Computed values

compound & space group & system & theory & remark & result & experiment \\
\hline
ordered ZnSe0.5S0.5 & #31 & (100) slab, 7.8 Å thick film & DFT-PBE & - & electron affinity χ 3.25 eV & - \\
ZrTi2GeO8 & #6 & - & DFT-PBEsol & - & ΔH_f -2.81 eV/atom & - \\
alpha-Al2O3 & #167 & (10-11) slab, 7.9 Å thick film & DFT-PBE & - & electron affinity χ 3.62 eV & Al2O3 (amorphous): electron affinity 3 eV \\
SrMgHf2O6 & #121 & - & DFT-PBE & doubtful: it includes the strain energy of another functional's geometry & mixing energy relative to SrHfO3 and MgHfO3 in the I4/mcm structure -11.43 meV atom⁻¹ & - \\